We ran PBEsol on HSE06 geometries on a vacant oxygen site (VO) in rutile TiO₂ (charge 0, spin 1, about C1 symmetry, nucleus: Ti with 6 O at 2.00 to 2.03 Å, with the most spin) (remark: hardly checked against measurements for such a metal; the orbital term is left out, and may be large) and found that its anisotropic HFCC b(⁴⁷Ti) in A∥ = A_iso + 2b is 3.09 MHz.